When PbSnTeS [Pmmm, orthorhombic] is calculated with LDA (VWN), the theoretical band gap is 0.00 eV.
When an atomically thin sheet of ordered HfS1.5Se0.5 [P2_1/m, monoclinic] (1-layer) is calculated with r2SCAN+rVV10, the ionization potential is 6.35 eV.
We ran hybrid DFT (HSE06) on a film, in (110) orientation, of Ir2Co (~9 Å thick ({100} of the parent cubic lattice), outermost Co replaced by Fe) and found that its density of states within about 0.2 eV of the Fermi level is 0.651 states/eV per atom, its spin polarisation near the Fermi level is 12.57 % and its largest spin moment on one atom is 3.555 μB.
We ran Stillinger-Weber (force field) on ordered Cd0.6Zn0.4Se0.6S0.4 [Cm, monoclinic] and found that its shear modulus (Hill average) is 34.52 GPa, its Young's modulus (Hill average) is 87.92 GPa, its highest zone-centre vibration of the computed cell is 426.5 cm⁻¹, its Poisson's ratio (Hill average) is 0.274, its longitudinal speed of sound in a polycrystal is 4.605 km/s and its transverse speed of sound in a polycrystal is 2.571 km/s.
When Ge on the O site (site 3 of 4) in NbVO5 [Pnma, orthorhombic] (1 of 20 replaced) is calculated with PBEsol+U (remark: doubtful: the moment doesn't fit the electron count, so bands are partly filled on this k-mesh), the theoretical widest gap near the Fermi level is 0.743 eV and the theoretical gap between filled and empty levels is 0.000 eV.
We ran DFT-PBEsol on the (11-20) surface of Be2Zn3Se5 [R3m] (3.8 Å film) and found that its electron affinity is 3.11 eV.
We ran rSCAN on CsPbIBr2 [Cmc2_1, orthorhombic] (remark: doubtful: it includes the strain energy of another functional's geometry) and found that its formation energy is -1.48 eV/atom.
We ran MACE-MPA-0 (machine-learned potential) on ZnCu2Ag12 [Immm, orthorhombic] and found that its shear modulus (Hill average) is 23.30 GPa, its Young's modulus (Hill average) is 64.06 GPa, its highest zone-centre vibration of the computed cell is 154.4 cm⁻¹, its energy of mixing from CuAg4 and ZnAg4 in the Immm structure is -2.130 meV/atom, its Poisson's ratio (Hill average) is 0.375 and its longitudinal speed of sound in a polycrystal is 3.473 km/s.
We ran DFT (LDA) on a film, in (0001) orientation, of Pt2Cu (approx. thickness 13 Å, Ni instead of the outermost Pt) and found that its spin polarisation near the Fermi level is -59.36 % and its largest spin moment on one atom is 0.601 μB.
We ran DFT (r2SCAN) on Cd on the As site in KAs4O6Br [P6/mmm, hexagonal] (1 of 12 replaced) and found that its substitution energy is 2.11 eV.
When the (010) surface of TeO2 [Fdd2] (10.6 Å film) is calculated with r2SCAN+rVV10, the surface energy is 0.64 J/m2.
We ran MVS on a neutral Al vacancy (site 1 of 6) in GaAl6P2As5 [Imm2] (28-atom cell) (remark: doubtful: the cell, or its vacuum, may be too small for this result) and found that its theoretical widest gap near the Fermi level is 1.351 eV.
When a neutral Ni vacancy in Pd3Ni [P4/mmm, tetragonal] (calculated in a cell of 32 atoms) is calculated with HISS (remark: doubtful: the run may have ended in a false, metastable or unconverged electronic or spin state), the net spin moment of the cell is 14.43 μB and the largest spin moment on one atom is 1.481 μB.
When Pd4AgAu3Zn2 [Amm2, orthorhombic] is calculated with SG4, the volume is 15.1 Å³/atom.
We ran hybrid DFT (HSE06) on Nb substituting for Ta in LaTa4O12 [Im-3m] (1 in 8) and found that its substitution energy is 0.80 eV.
We ran DFT (LDA) on a neutral Ni-on-Ta antisite in TaNi5 [F-43m] (24-atom cell) and found that its density of states within about 0.4 eV of the Fermi level is 1.257 states/eV per atom.
When a film, in (001) orientation, of ZrAuAl2 (around 13 Å in thickness, indices relative to the ordered structure's axes, outermost Al exchanged for In) is calculated with DFT-PBEsol, the density of states within about 0.2 eV of the Fermi level is 0.706 states/eV per atom.
When S on the N site (next to 4 Al, 1 Mo and 1 Zr) in ZrAlMoN3 [I4mm, tetragonal] (with 16.7% sulfur) is calculated with WC, the density of states within about 0.4 eV of the Fermi level is 0.374 states/eV per atom.
We ran hybrid DFT (HSE06) on a neutral Al-on-P antisite in GaAlPAs [Pmm2] (32-atom cell) and found that its theoretical widest gap near the Fermi level is 0.605 eV and its theoretical gap between filled and empty levels is 0.000 eV.
We ran hybrid DFT (HSE06) on the (100) surface of Fr2AsOF5 [I4mm] (9.5 Å film) and found that its surface energy is 0.13 J/m2.
We ran TM on Ru on the Sb site (6-fold site) in Sb4Te3 [R-3m, rhombohedral] (1 of 16 replaced) and found that its theoretical gap between filled and empty levels is 0.000 eV.
We ran DFT (r2SCAN) on Mn6InGa3Al2 [Cm] and found that its formation energy is -0.18 eV/atom.
When Pb on the Sn site in ordered Sn0.25Ge0.375Si0.375 [Amm2, orthorhombic] (1 of 8 replaced) is calculated with optB88-vdW (remark: doubtful: it includes the strain energy of another functional's geometry), the substitution energy is 0.77 eV.
We ran DFT (LDA) on CaLaPTe (11-20) [R3m, rhombohedral] (19.5 Å slab) and found that its ionization potential is 4.13 eV.